RaPdO2 (Cmcm, #63), neutral palladium monovacancy, 32-atom cell, from the pure elements by DFT-PBEsol -> formation enthalpy 0.79 eV
Ba2Pd4ZnIn3 (C222, #21), neutral barium monovacancy, 30-atom cell, from the pure elements by hybrid DFT (HSE06) (remark: doubtful: it includes the strain energy of another functional's geometry) -> formation enthalpy 2.73 eV
MgCd2SSe2 (Immm, #71), neutral magnesium monovacancy, 30-atom cell, from the pure elements by r2SCAN+D4 (remark: doubtful: it includes the strain energy of another functional's geometry) -> formation enthalpy 4.52 eV
ScPt3Ga3 (R-3, #148), neutral platinum self-interstitial, 28-atom cell, from the pure elements by hybrid DFT (HSE06) (remark: doubtful: it includes the strain energy of another functional's geometry) -> formation enthalpy 0.76 eV
Ga3Al3N5As (P3m1, #156), neutral aluminum monovacancy (site 3 of 3), 48-atom cell, from the pure elements by DFT-PBEsol (remark: doubtful) -> formation enthalpy -1.59 eV
Ca2Pt4NiGe3 (P-4m2, #115), neutral germanium-on-platinum antisite (site 3 of 3), 30-atom cell, from the pure elements by PET-OMAD-S (machine-learned potential) -> formation enthalpy 0.67 eV
Sr3PtIn3Sn2 (P31m), neutral Sn-on-In antisite, 27-atom cell, from the pure elements by DFT (r2SCAN) (remark: doubtful) -> formation enthalpy 0.08 eV
K2TlCl3 (Immm, #71), neutral potassium-on-thallium antisite, 30-atom cell, from the pure elements by DFT (r2SCAN) -> formation enthalpy -2.13 eV